First-principles data

r2SCAN run on SrCu2Ga5 (Immm), (103) surface, ending in Cu over 2 Ga finished: surface energy = 0.73 J/m2
r²SCAN with HSE06 band edges run on ErMoO4Cl (C2/m), interstitial O (O_i), growth conditions most conducive to defect formation finished: formation energy with Fermi level at valence band top (charge +2) = 1.79 eV, formation energy with Fermi level at valence band top (charge +1) = 2.31 eV, formation energy with Fermi level at valence band top (charge 0) = 3.18 eV, formation energy with Fermi level at valence band top (charge -1) = 4.93 eV, formation energy with Fermi level at valence band top (charge -2) = 6.93 eV
r2SCAN run on SrCa(O2)2 (C2), (10-2) surface, ending in O over O and SrCa finished: surface energy = 1.36 J/m2
HSE06 run on Rb2Cu2TiS4 (P42/mcm), Nb on Ti's site (remark: further charges may be stable) finished: transition level above valence band (+1/0) = 1.81 eV, transition level below conduction band (+1/0) = 0.83 eV
r²SCAN+rVV10 with HSE06 band edges run on α-vanadium pentoxide (Pmmn), substitutional Mo on the vanadium site (Mo_V) (remark: further charges may be stable) finished: transition level above valence band (+1/0) = 2.67 eV, transition level below conduction band (+1/0) = 0.59 eV
HSE06 run on Aurivillius-phase SrBi2Ta2O9 (Cmc21), La on Sr's site finished: transition level above valence band (+1/0) = 3.77 eV, transition level below conduction band (+1/0) = 0.00 eV
r2SCAN run on Hf4Al3 (P6/mmm), neutral Al vacancy, Al-rich finished: defect formation energy = 3.20 eV
HSE06 run on m-hafnium oxide, Zr–S complex (Zr_Hf–S_O) (remark: shallow levels aren't counted) finished: lowest stable charge = -1 e
r2SCAN run on ScxCa1−xSi (x = 0.5) (Cmcm), chemically disordered alloy finished: mixing energy = 85.3 meV/atom, interaction parameter = 0.683 eV per shared site, density = 2.84 g/cm³, volume above Vegard's law = -0.8 %
r²SCAN+rVV10 run on TbZrSb (I4/mmm), (101) surface, ending in half a plane of Tb over Zr finished: work function = 3.38 eV
r²SCAN with HSE06 band edges run on SrCa4P8 (C2/m), substitutional N on the P site (N_P), Wyckoff 8j, (x, y, z) = (0.22, 0.35, 0.73), defect E_f minimized over growth conditions finished: formation energy with Fermi level at valence band top (charge +2) = 2.00 eV, formation energy with Fermi level at valence band top (charge +1) = 1.47 eV, formation energy with Fermi level at valence band top (charge 0) = 1.19 eV
r²SCAN+U run on Mg2VO4 (I41/amd), neutral missing O atom (Va_O), under oxygen-rich conditions finished: defect formation energy = 5.76 eV
r2SCAN run on LaInPO (R-3m), (01-12) surface, ending in In over P finished: filled surface states above valence top = 0.20 eV, empty surface states below conduction bottom = 0.45 eV, tensile surface stress averaged over directions = 1.3 N/m
HSE06 run on NiPdF6 (R-3), (0001) surface, ending in half a plane of Ni over 3 F, from the bulk band edges finished: electron affinity = 8.01 eV
r²SCAN+rVV10 with HSE06 band edges run on 2H-molybdenum sulfide selenide, substitutional Ho on the Mo site (Ho_Mo) (remark: further charges may be stable) finished: zero phonon line (electron capture at charge 0) = 1.08 eV, relaxation energy (electron capture at charge 0) = 0.03 eV, emission peak if radiative (electron capture at charge 0) = 1.04 eV, emission width at 300 K (electron capture at charge 0) = 0.10 eV
r²SCAN with HSE06 band edges run on Zr3GeO8 (I-42m), interstitial Ge (Ge_i), growth conditions most conducive to defect formation (remark: further charges may be stable) finished: formation energy with Fermi level at valence band top (charge +4) = -6.72 eV, formation energy with Fermi level at valence band top (charge +3) = -3.11 eV, formation energy with Fermi level at valence band top (charge +2) = -0.26 eV, formation energy with Fermi level at valence band top (charge +1) = 3.85 eV, formation energy with Fermi level at valence band top (charge 0) = 6.62 eV, formation energy with Fermi level at valence band top (charge -1) = 11.25 eV